At the r2SCAN meta-GGA level, monoclinic C5NNb4Ta2 (space group C2/m) shows a K_0 of 316 GPa. According to r2SCAN meta-GGA, rhombohedral Ba2O16Zr7 (space group R-3) has a K_0 of 187 GPa. According to DFT (PBEsol), tetragonal Au2O8Pd5 (space group P41212) has a K_0 of 133 GPa. At the r2SCAN meta-GGA level, cubic perovskite BRh3Sc shows a K_0 of 214 GPa. At the r2SCAN meta-GGA level, Ag3InO6 (space group C2/m) shows a K_0 of 112 GPa. At the r2SCAN+rVV10 level, orthorhombic LiS4VW (space group Pmma) shows a K_0 of 72 GPa. At the r2SCAN meta-GGA level, orthorhombic Ba3Bi4O12 (space group Pmm2) shows a K_0 of 119 GPa. At the r2SCAN meta-GGA level, rhombohedral C4Hf3Sc (space group R-3m) shows a K_0 of 218 GPa.